{"compound": "cubic Y2O3", "space_group": "Ia-3", "system": "V_Y-H_i associate, charge -1, spin 1/2, on the Y site with 6 O at a mean 2.28 Å, about C1 symmetry, nucleus: Y with 6 O at 2.21 to 2.35 Å, 2.34 Å from the atom with the most spin", "method": "PBEsol on HSE06 geometries", "remark": "this charge is never the stable one; the isotropic part lacks core polarization", "isotropic part of the ⁸⁹Y hyperfine tensor [MHz]": 5.47, "axial component b of the ⁸⁹Y hyperfine tensor (where A∥ = a + 2b) [MHz]": 0.09}
{"compound": "ordered Hf0.5Zr0.5O2", "space_group": "Pc", "system": "Ta_Hf-Y_Zr associate, polar orthorhombic phase, Hf and Zr in alternate (001) planes, charge -1, spin 1/2, about C1 symmetry, nucleus: Y with 7 O at 2.19 to 2.37 Å, part of the defect, 3.71 Å from the atom with the most spin", "method": "DFT-HSE06", "remark": "hardly checked against measurements for such a metal; the isotropic part lacks core polarization", "isotropic part of the ⁸⁹Y hyperfine tensor [MHz]": -0.07, "axial component b of the ⁸⁹Y hyperfine tensor (where A∥ = a + 2b) [MHz]": -0.09}